Formula  Symmetry  Theory  Result
Y2Ir2Al  C2/c  r2SCAN  real relative permittivity (n² − k²) at 633 nm -0.42; Im(ε) at 633 nm 16
BaCu6P2  P4/mmm  r2SCAN  ħω_p (intraband, unscreened) 4.50 eV; minimum unscreened ħω_p over polarizations 3.82 eV; energy of the lowest plasmon mode 12.77 eV; solar absorptance α_s (opaque) 50 %; visible transmittance T_vis at a film thickness of 10 nm 37 %; width of the hyperbolic region 0.00 eV
NbRhGe  P-6m2  r2SCAN  real relative permittivity (n² − k²) at 633 nm 15; Im(ε) at 633 nm 24
MgZr2Nb  P4/mmm  r2SCAN  net magnetization 0.00 μB per atom
Mg3AuZn  Imma  r2SCAN  plasma frequency 4.79 eV; v_F,rms 7.07 ×10⁵ m/s; electrical resistivity times electron MFP 16.3 ×10⁻¹⁶ Ω m²; lowest plasma frequency ω_p 4.15 eV; largest principal value of ω_p 5.75 eV; ρλ product along the best axis 11.8 ×10⁻¹⁶ Ω m²
double perovskite Ca2GaTaO6  -  r2SCAN  electron effective mass along a direction 6° from the reciprocal axis c* 1.2 m_0; conduction-band effective mass along b 1.5 m_0; effective electron mass at 6° to the a direction 1.9 m_0
Eu3Ni4Ga4  I-43m  r2SCAN  elastic tensor component C11 133 GPa; elastic tensor component C12 61.7 GPa; elastic tensor component C44 39.2 GPa
BaCuPu2N4  Cmcm  r2SCAN  bulk resistivity times mean free path along the axis where the product is largest 270 ×10⁻¹⁶ Ω m²; degree of spin polarization of the current 100 %